Simulation summary

When one Br atom on suspended monolayer hexagonal BN with a hexavacancy of one ring is calculated with RPBE-D3(0) on r2SCAN+rVV10 geometries (remark: barely checked against measurements), the adsorption energy at the most favorable site (isolated-atom reference, positive if exothermic) is 3.23 eV, the E(adsorbed) − E(sheet) − ½E(Br2), deepest site is -2.11 eV and the energy relative to an adatom on the pristine sheet, at its deepest site is -2.75 eV.
We ran DFT-r2SCAN on the Si_Mo–F_Mo pair (with F off-center) in molybdenum [Im-3m] (2.65 Å pair in a 108-site cell, parent sites 2.73 Å apart, no host atom common to both first shells, F–Mo coordination number 4) (remark: this method missed its lab check on indium's pairs in Cu and Ag; may include binding to the vacancy beside F) and found that its pair binding energy (positive when binding is favorable) is 0.322 eV.
We ran HSE06+rVV10 on r2SCAN+rVV10 geometries on isolated Nb atom on defective free-standing ML 1H-MoSe2 (one V_Se, upper Se sublayer) (remark: the same calculation in r2SCAN+rVV10 missed its lab check) and found that its adsorption energy at the most stable site, relative to the isolated atom (positive = bound) is 5.82 eV and its energy at the most stable site relative to an adatom on the pristine sheet is -3.55 eV.
When single Sc atom on freestanding 1H-MoSe2 monolayer with two adjacent Se column vacancies (four Se atoms missing) is calculated with r2SCAN+rVV10 (remark: this method missed its lab check), the adsorption energy at the most stable site, relative to the isolated atom (positive = bound) is 5.85 eV, the transition-state energy relative to the isolated atom, for passage through the sheet is -4.51 eV, the E_f at the lowest-energy site (μ_Sc = bulk Sc) is -1.65 eV, the ΔETS for passing through the sheet (ref. bulk Sc) is -0.31 eV, the energy at the most stable site relative to an adatom on the pristine sheet is -3.84 eV and the energy of the penetration transition state referenced to the adatom on the pristine sheet is -2.50 eV.
We ran PBEsol on rescaled r2SCAN geometries on off-center C_Ni paired with off-center N_Ni in nickel monosilicide [Pnma] (MnP-type, 96-site supercell, C–N distance 5.17 Å, lattice-site separation 4.08 Å, no common host neighbors, C coordinated by 4 Si and 1 Ni, N by 3 Si and 1 Ni) (remark: not checked against measurements; may include binding to the vacancies beside the guests; the interaction reaches far, so further shells and periodic images may matter) and found that its pair binding energy (positive when binding is favorable) is 0.145 eV.
When the V-C pair (V on Cu's site and interstitial C) in Cu [Fm-3m] (108-site supercell, 4.06 Å apart, sharing 1 host neighbour, C beside 6 Cu) is calculated with RPBE on rescaled r2SCAN geometries (remark: not checked against measurements), the pair binding energy (positive when binding is favorable) is 0.018 eV.
When In adatom on freestanding h-BN monolayer with a B vacancy, biaxially stretched by 4% is calculated with HSE06+rVV10 on r2SCAN+rVV10 geometries (remark: the same calculation in r2SCAN+rVV10 missed its lab check), the adsorption energy at the most stable site, relative to the isolated atom (positive = bound) is 6.87 eV, the transition-state energy relative to the isolated atom, for passage through the sheet is -6.70 eV, the energy at the most stable site relative to an adatom on the pristine sheet is -6.54 eV and the energy of the penetration transition state referenced to the adatom on the pristine sheet is -6.37 eV.
We ran HSE06-D3(BJ) on r2SCAN+rVV10 geometries on Cl/1H-WS2 (one Cl atom, free-standing monolayer, one top-side V_S) (remark: barely checked against measurements) and found that its adsorption energy at the most favorable site (isolated-atom reference, positive if exothermic) is 3.14 eV, its E(adsorbed) − E(sheet) − ½E(Cl2), deepest site is -1.83 eV and its energy relative to an adatom on the pristine sheet, at its deepest site is -2.38 eV.
We ran RPBE on rescaled r2SCAN geometries on off-center F_Ir paired with off-center O_Ir in iridium [Fm-3m] (108-site supercell, r = 2.69 Å, lattice-site spacing 3.85 Å, 2 shared neighbours of the host, F with 3 Ir neighbours, O with 3 Ir neighbours) (remark: the same calculation in r2SCAN missed its lab check on indium's pairs in Cu and Ag; may include binding to the vacancies beside the guests; the interaction reaches far, so further shells and periodic images may matter) and found that its pair binding energy (positive when binding is favorable) is 0.187 eV.
We ran RPBE on rescaled r2SCAN geometries on the C_i-H_i defect pair in rhodium [Fm-3m] (3.98 Å pair in a 108-site cell, first shells of 6 Rh for C and 6 Rh for H, 1 host atom common to both) (remark: not checked against measurements) and found that its pair binding energy (positive when binding is favorable) is -0.039 eV.